Calculated properties

At the HSEsol level, a V_Ru^0 center (9-fold site) in Y3NbRu4 in P4/mmm, #123 (32-site supercell) shows a mean density of states in a window of roughly ±0.4 eV centred on EF of 0.432 states/eV per atom.
According to PET-MAD-S 1.6 (machine-learned potential), RaFAt in P4/nmm has a B0 of 23 GPa.
At the HSE06 hybrid DFT level, the (110) surface of La4YIn5 in P4/mmm (8.1 Å film) (remark: doubtful: it includes the strain energy of another functional's geometry) shows a specific surface energy of 0.91 J m-2.
At the r2SCAN meta-GGA level, Sc substituting for Hf in HfFe5 in F-43m (1 in 4) shows a mean density of states in a window of roughly ±0.4 eV centred on EF of 0.393 states/eV per atom, a spin polarisation in the vicinity of the Fermi level of -12.86 %, a net μ_spin per cell of 46.43 μ_B and a maximum atom-resolved spin moment of 3.000 μ_B.